HSE run on Au2In2SnBi (Cm) finished: average volume per atom = 25.5 Å3/atom